Calculated properties

## Cu3 Ni2 Pt1 in R-3m, No. 166
r²SCAN results
formation energy from the elements: -0.04 eV/atom

## Ta4TiWMo10 in Cmmm
r²SCAN results
remark: doubtful: the k-mesh, or the interpolation on it, may be too coarse
unit-cell edge length a: 6.361 Å
lattice parameter b: 12.75 Å
unit cell dimension c: 6.370 Å